Mn2Ga3 (P4/m), (121) surface; DFT-r2SCAN; workfunction 4.40 eV
GeS2 (P42/nmc); Boltzmann equation in r2SCAN+rVV10; off-diagonal share of the lattice thermal conductivity at 300 K from r2SCAN Boltzmann transport 0.61 %; ratio of maximum to minimum directional lattice thermal conductivity at 300 K from the Boltzmann transport equation with the r2SCAN functional 29.66; lowest directional κL at 300 K (r2SCAN+vdW) 1.28 W m⁻¹ K⁻¹; r2SCAN+vdW average phonon linewidth-to-frequency ratio at 300 K 0.8 %; lattice thermal conductivity (κxx + κyy + κzz)/3 at 300 K (r2SCAN, BTE) 25.66 W m⁻¹ K⁻¹
S3Sb10 (R-3m); DFT-r2SCAN; spectrally averaged (400–700 nm) volume-normalised absorption of a small nanosphere in water 8.3 μm² per μm³
KAsO3 (P-1); DFT-r2SCAN; ion-clamped dielectric constant 2.41; minimum optical vibrational frequency 36 cm⁻¹; highest optical phonon frequency for q → 0 including the nonanalytic term 992 cm⁻¹; dielectric factor 1/ε∞ − 1/ε0 in the Fröhlich coupling 0.245
Ga2GeS (I-42d); r2SCAN+rVV10; volume per atom 21.8 A^3/atom
BeMgP4Sn2 (I-4), (102) facet; DFT-r2SCAN; E_surf 0.89 J m-2
AlCuSe4Zn2 (I-42m), (001) facet; r2SCAN+rVV10; E_surf 0.70 J m-2
In2Sb2C4N2H16S7 (C2/c); r2SCAN+rVV10; calculated band gap Eg 3.06 eV